When the recoil ejection of SiI from the surface of Si(100)-(2×1), with one H on each dimer atom, then modified (H replaced by I: 0.8 per nm²) (kick along the outward normal to the group SiI as a whole, which has 3 Si-Si bonds to the surface and whose Si lies 2.29 Å below the highest atom, 1.18 nm² cell at 0 K) is calculated with r2SCAN molecular dynamics (remark: not checked against measurements; it's so stretched that it may come apart), the outward kinetic energy left to the SiI once it has escaped (estimated after a recoil of 33 eV) is 21.70 eV and the outward kinetic energy left to the SiI once it has escaped (estimated after a recoil of 34.86 eV) is 24.29 eV.